Formula	Space group	Method	Result
TiMnCo2	#123	PBEsol	spin-resolved plasma frequency (majority channel) 2.6 eV; density of states at the Fermi energy in the majority spin channel 0.28 per eV per atom; λep for majority-spin carriers 0.19; majority-spin transport electron-phonon coupling constant 0.20; minority-spin plasma energy 2.3 eV; minority-spin DOS at EF 0.11 per eV per atom
ordered Hf0.5Zr0.5C	#166	PBEsol+SOC	Drude plasma energy 3.2 eV; rms Fermi velocity √⟨v_F²⟩ 0.63 ×10⁶ m/s; total density of states at EF (spin up + spin down) 0.12 per eV per atom; λ 0.16; electron–phonon transport coupling constant λtr 0.18; λtr-weighted median phonon energy 58 meV
La2Pd2In	#127	r2SCAN	Drude plasma energy 3.5 eV; rms Fermi velocity √⟨v_F²⟩ 0.40 ×10⁶ m/s; total density of states at EF (spin up + spin down) 0.71 per eV per atom; λ 0.59; electron–phonon transport coupling constant λtr 0.62; λtr-weighted median phonon energy 8.9 meV
CaTaIr2Al	#119	PBEsol+SOC	Drude plasma energy 3.3 eV; rms Fermi velocity √⟨v_F²⟩ 0.37 ×10⁶ m/s; total density of states at EF (spin up + spin down) 0.57 per eV per atom; λ 0.36; electron–phonon transport coupling constant λtr 0.38; λtr-weighted median phonon energy 12 meV
Ti3GaC2	#194	r2SCAN	Drude plasma energy 3.6 eV; rms Fermi velocity √⟨v_F²⟩ 0.47 ×10⁶ m/s; logarithmic moment ωln of the Eliashberg function 26 meV; Allen–Dynes root-mean-square phonon frequency ω2 40 meV; electron-phonon coupling constant λ times mean square phonon energy 380 meV²; phonon energy at which the cumulative electron-phonon coupling λ(ω) reaches half its total 30 meV
YMn6Ge6	#191	PBEsol	Drude plasma frequency for carriers of each spin separately 1.1 eV; density of states at the Fermi level per spin 0.17 per eV per atom; spin-resolved e–ph coupling parameter, either spin 0.16; transport e-ph coupling strength for each spin direction 0.15
ZrRh	Pnma	r2SCAN	Drude plasma energy 3.1 eV; rms Fermi velocity √⟨v_F²⟩ 0.43 ×10⁶ m/s; total density of states at EF (spin up + spin down) 0.37 per eV per atom; λ 0.27; electron–phonon transport coupling constant λtr 0.26; λtr-weighted median phonon energy 15 meV
BaTaS3	#194	PBEsol+SOC	Drude plasma energy 2.5 eV; rms Fermi velocity √⟨v_F²⟩ 0.45 ×10⁶ m/s; total density of states at EF (spin up + spin down) 0.26 per eV per atom; λ 0.49; electron–phonon transport coupling constant λtr 0.59; λtr-weighted median phonon energy 17 meV